Simulation summary

- rutile SnO2 in P42/mnm, Ca on Sn's site, charge 0, spin 1, about C2v symmetry, nucleus: Sn with 6 O at 2.00 to 2.09 Å, 3.67 Å from the atom with the most spin, mean of 4 alike: r²SCAN on HSE06 geometries (remark: the isotropic part lacks core polarization) isotropic ¹¹⁹Sn hyperfine coupling a 17.0 MHz, axial ¹¹⁹Sn hyperfine coupling b (A∥ = a + 2b) -0.53 MHz